Computed values

DFT (r2SCAN) gives polar orthorhombic (Pca21) Hf0.5Zr0.5O2 with Mg on 6.25% of the cation sites and compensating vacancies on 3.12% of the O sites ((111) film at +2% biaxial strain, one quasi-random Hf15Zr15Mg2O62 cell, uniform polarization reversal with oxygen crossing the cation planes, through Pbcm) (remark: the same calculation in r2SCAN+rVV10 missed its lab check; real films switch at far lower fields) an ideal coercive field from the steepest point of the switching energy profile, forward of 22.0 MV/cm and a theoretical intrinsic coercivity from the steepest slope of the polarization-reversal path, backward of 16.3 MV/cm.
r²SCAN ΔSCF gives a random atom in a-InGaZnO (In:Ga:Zn = 2:1:2) (no defects introduced) (remark: not checked against measurements; a learned potential made the glass) a Zn 2p core-level shift (CLS) averaged over 14 sites and referenced to the mean Zn binding energy in the defect-free film of 0.01 eV, a Zn 2p core-level shift (CLS) from the mean Zn 2p BE of the defect-free film, minimum across 14 sites of -0.34 eV, a Zn 2p core-level shift (CLS) from the mean Zn 2p BE of the defect-free film, maximum across 14 sites of 0.40 eV, a 1σ scatter in ΔEB(Zn 2p) over 14 sites of 0.21 eV, a Zn 2p BE shift vs. the defect-free film's Zn mean (average of the 9 sites with 4 O as bonded neighbors) of 0.05 eV and a Zn 2p BE shift vs. the defect-free film's Zn mean (average of the 5 sites with 5 O as bonded neighbors) of -0.06 eV.
harmonic transition-state theory on r²SCAN+rVV10//rev-vdW-DF2 gives the reaction Al(C2H5)3* → Al(C2H5)2* + C2H5* on Al-terminated γ-TiAl(110) precovered with 17.5 Al per nm² (1.37 nm² cell) (remark: the same calculation in rev-vdW-DF2 missed its lab check on clean surfaces' barriers; no saddle was found on the path; the slab's lower magnetic state isn't used; may be too fast, as any rise to the separated fragments isn't counted) a log₁₀ of the forward rate constant kf (s⁻¹) at 200 °C of 12.0, a log₁₀ of the forward rate constant kf (s⁻¹) at 300 °C of 12.2, a log₁₀ of the forward rate constant kf (s⁻¹) at 400 °C of 12.4 and a reactive sticking coefficient at 300 °C (log10) of 0.0.
HSE06 on r²SCAN geometries gives an O atom (bonded to 2 Ga and 2 Zn at 1.88 to 2.16 Å) in amorphous ternary oxide containing gallium and zinc in a mole ratio of 2 to 1 (non-defective cell, melt-quench realization 5) (remark: such values missed their lab check; a learned potential made the glass) an oxygen-17 quadrupolar coupling C_Q of 3.70 MHz.
r²SCAN + one-dimensional multiphonon theory with HSE06 coupling predicts that N on O's site in anatase TiO2 (I41/amd) (net spin 0 μB at charge +1 and 1 μB at charge 0, in a metastable form at charge +1) (remark: one charge is never the lowest (negative U); a lower electronic state was found; the host also self-traps holes; such values missed their lab check badly, and real capture can be far faster) has a hole capture cross section by direct multiphonon emission at 300 K for the defect in charge state 0 of 2.4e-17 cm².
optB88-vdW on rev-vdW-DF2 geometries gives an ordered monolayer of the thiol C2H6S (R-SH → RS* + ½ H2, R = ethyl) on pristine (111) facet of Rh (remark: this kind of calculation missed its lab check) a packing density with the lowest energy per molecule among 4.02, 4.6 and 5.36 of 4.02 molecules/nm².
DFT (r2SCAN) gives rocksalt-structured AlN with 8.33% of its cation sites taken by Ga and 8.33% by Y (zero external stress, random alloy modelled by one Al40Ga4Y4N48 SQS) (remark: the same calculation in r2SCAN+rVV10 missed its lab check) an energy above the wurtzite phase of 422.3 meV per formula unit.
HSE06-D3(BJ)//r²SCAN+rVV10 predicts that the reaction Pd* + PEt3(g) → Pd(PEt3)* at a top Pd atom (originally bonded to 4 Cl) on α-PdCl2(110) slab (lateral cell area of 1.55 nm²) (remark: not checked against measurements) has a reaction energy of ligand uptake of -1.66 eV.
hybrid DFT (HSE06) predicts that Pd at the Zn position (Pd_Zn) in ordered Mg0.125Zn0.875Se (F-43m) (alloy with ordered site occupancy, 4b crystallographic site with 4 adjacent selenium atoms, 2.47 Å away on average) has an E_ZPL (hole capture, initial charge -1) of 1.31 eV, a reorganization energy for hole capture by the q = -1 defect of 0.22 eV, a mean phonon energy Eph for capture of a hole by the -1 charge state of 23 meV, a lower bound to the Huang-Rhys S factor for hole capture at a centre in charge state -1 of 9.5, a classical activation barrier to radiationless hole capture at a centre of charge -1 of 1.35 eV and a vertical emission energy for radiative hole capture by the -1 state of 1.09 eV.
hybrid DFT (HSE06) predicts that oxygen vacancy near the GeO2/Ge(111) interface (z = 3.6 Å into a-GeO2 (z = 0 at interface 1), bonding neighbors: 2 Ge) (remark: one site in one model; this method missed its lab check) has a Fermi contact coupling of 73Ge at the atom carrying the most spin, charge state -1 of -552.0 MHz.
DFT (r2SCAN) predicts that Al-substituted ZnSe (F-43m, Zn-site dopant fraction 6.25%, dopant concentration 1.4×10²¹ cm⁻³) (periodically repeated neutral dopants, lattice constants fixed at the undoped r2SCAN values, no SOC) (remark: the same calculation in HSE06 missed its lab check) has a ΔEBM (pristine host, rigid-band model, equal electron density) of 1.477 eV, a Drude effective mass of the dopant-free host with as many conduction electrons, modelled with rigid bands of 0.409 mₑ and a ħω_p (unscreened, undoped host in the RBA, equal electron density) of 2.15 eV.
DFT (r2SCAN) gives a Ga atom (bonded to 4 O; 3.84 Å from the defect) at interstitial H (charge -1; as H on metal; nearest metals Zn at 1.8 Å, In at 1.8 Å, Zn at 3.2 Å, Ga at 3.4 Å and Ga at 3.7 Å) in a-InGaZnO (In:Ga:Zn = 4:1:1) (remark: such values missed their lab check; a learned potential made the glass; usually not the lowest form at this charge; includes a lasting rearrangement of the glass) a C_Q (e²qQ/h) of ⁷¹Ga of 15.8 MHz and an asymmetry parameter of the nuclear quadrupole interaction of 0.88.
r²SCAN+rVV10 gives a short-circuited W(110)/wurtzite Ga0.67Sc0.33N(0001)/W(110) capacitor (8 cation planes thick, ordered alloy with zigzag chains of the rarer cation, bcc W strained to fit the film, single domain, at the interface that the polarization points away from) (remark: not checked against measurements; an interface reacted) a vertical distance between the outermost film cations and the electrode's surface plane of 2.51 angstrom, a first-layer buckling of the electrode of 0.30 angstrom, a net Bader charge on the half of the electrode adjacent to the interface of 5.46 e/nm², an average net Bader charge of the outermost N in the film of -1.56 e and a largest outward offset of the film's N from its terminal cation layer of 2.57 angstrom.
r²SCAN on HSE06 geometries gives Mn on Ga's site next to Zn on Ga's site in wurtzite GaN (P63mc) (charge -1, spin 2, about Cs symmetry, nucleus: Zn with 4 N at 2.02 to 2.09 Å, part of the defect, 3.11 Å from the atom with the most spin) (remark: the isotropic part lacks core polarization) an isotropic part of the zinc-67 hyperfine coupling of 2.90 MHz and a ⁶⁷Zn dipolar hyperfine coupling T (A∥ = a_iso + 2T) of -0.12 MHz.
DD-PBE0 on HSE06 geometries gives a F–Mg defect pair (F_O–Mg_Hf) in baddeleyite-type HfO2 (0 charge state, spin-1/2, at the O site with 3 Hf neighbors at an average distance of 2.08 Å, near-C1 symmetry) (remark: this charge is never the stable one) a spin population summed over all F atoms of 0.00 electrons, a spin population summed over all Hf atoms of -0.03 electrons, a spin population summed over all Mg atoms of 0.00 electrons and a spin population summed over all O atoms of 1.03 electrons.
ωB97M-V//r²SCAN+rVV10 with a CCSD(T) cluster correction gives the etch step (*O)2(*S)SiF + HF(g) + NH3(g) → (*O)(*S)SiF2 + *OH + NH3(g) (HF breaking the Si-O back bond, with NH3 as the proton's relay; S in place of one of the site's O neighbours) on α-cristobalite SiO2(101) with 4.9 single silanols per nm² (1.63 nm² cell) (remark: r2SCAN+rVV10 missed its lab check on barriers; a better way to the gas may need less; a higher saddle may lie on the way; the saddle covers only a later part of the step) an overall activation energy with desorption included, taken as the largest climb from any state to a later one of 1.54 eV.
r²SCAN molecular dynamics predicts that the recoil ejection of Mo from the surface of bare β-Mo2N(001) (single trajectory, Mo bonded to 2 N atoms of the slab and 0.43 Å lower than the highest atom, given 7.835 eV of kinetic energy along the outward normal, 1.44 nm² supercell, T = 0 K) has a potential energy change at 14.6 fs of 1.14 eV, a potential energy change at 27.37 fs of 2.34 eV, a potential energy change at 44.12 fs of 3.90 eV, a potential energy change at 63.76 fs of 5.18 eV, a potential energy change at 89.03 fs of 5.89 eV and a potential energy change at 122.71 fs of 6.48 eV.
DFT (r2SCAN) predicts that InAlP2 (P-4m2) with Cd on 6.25% of the In sites (6.8×10²⁰ cm⁻³) (ordered alloy, periodic array of neutral dopants, at the undoped r2SCAN lattice, no spin-orbit coupling) (remark: not checked against measurements) has a dopant scattering strength for holes 0.19 eV from the band edge at scattering vector 0.55 Å⁻¹, as rms matrix element times cell volume of 76 eV Å³.
r²SCAN molecular dynamics predicts that one impact of a neutral 50 eV Ar atom on bare Si0.5Ge0.5(100), with buckled dimers (p(2×2)) (incident along the normal, on a line that passes 0.80 Å from Ge at the top and 1.81 Å from Ge 1.5 Å below the top, slab at 0 K, depths below the host's highest atom, negative above it) (remark: one trajectory, not a mean) has a kinetic energy of the projectile at t = 24.1 fs of 20.05 eV, a kinetic energy of the projectile at t = 30.4 fs of 23.17 eV, a kinetic energy of the projectile at t = 42.5 fs of 23.64 eV, a kinetic energy of the projectile at t = 75.5 fs of 0.59 eV, a kinetic energy of the projectile at t = 198.7 fs of 0.45 eV and a kinetic energy of the projectile at t = 276.7 fs of 0.60 eV.
PBEsol ΔSCF on r²SCAN+rVV10 geometries gives an N atom (bonded to 2 C and Zr, and to Ga of the surface) of intact adsorbed ZrCp(NMe2)3 on clean amorphous InGaZnO4 (areal coverage of 0.86 per square nanometer) (remark: not checked against measurements; one small patch, and a learned potential made the glass; at best metastable, as a reacted form is lower) a N 1s core-level binding-energy shift relative to N bonded to 2 C and Zr in gaseous ZrCp(NMe2)3, averaged over 3 such atoms of 1.15 eV.
optB88-vdW//rev-vdW-DF2 predicts that N2H4 adsorbed on Ru(0001) precovered with 1.9 chd per nm² (1.59 nm² cell, chd: 1,3-cyclohexadiene) (remark: the same calculation in rev-vdW-DF2 missed its lab check on clean surfaces; the clean surface's cell may differ in width) has a change in adsorbate binding energy from the clean surface (positive = weakened, negative = strengthened) of 0.39 eV.
DD-PBE0 on HSE06 geometries predicts that a Sn–Te defect pair (Sn_Si–Te_Si) in Si (charge +1, spin 1/2, about C3v symmetry, nucleus: Si with 3 Si at 2.33 to 2.34 Å and 1 Te at 2.63 Å, with the most spin, mean of 3 alike) (remark: probably depends on the cell's size) has a net spin within the atom's Voronoi cell of 0.089 electrons.
r²SCAN ΔSCF on HSE06 geometries gives a Si atom (bonded to 1 O at 1.61 Å and 3 N at 1.69 to 1.82 Å; bonded to the added O; 2.3 Å into the amorphous Si3N4 from the interface) at interstitial O (charge -2; 2.6 Å into the amorphous Si3N4 from the interface) in a stack of SiO2/Si3N4 interface (remark: atoms' shifts narrowly missed their lab check; one small model of the interface; the frozen core made Si's shifts 12% too large in test molecules) a Si 2p XPS peak shift toward higher binding energy from the average position inside the amorphous Si3N4 before the defect is introduced of -0.47 eV.
DFT (r2SCAN) gives a free-standing (100) slab, 1.1 nm thick, of CuAl2 (I4/mcm) (11-layer slab, Al-terminated on both sides, outermost Al–Al interlayer spacing 1.09 Å before relaxation, ordered N adlayer on the top surface at 3.5 atoms/nm², transport along [010] at 300 K) (remark: not checked against measurements; partly reconstructed from the ideal cut) a ballistic electrical conductance per unit transverse length of 8.76 G₀/nm, a ballistic conductance per unit area of 0.617 ×10¹⁵ S/m², a ballistic conductance per area normalized to the bulk value of 0.665, a conductivity relative to bulk at the same constant relaxation time of 0.371 and a ballistic conductance normalised by that of the bare film for the same transport direction of 0.752.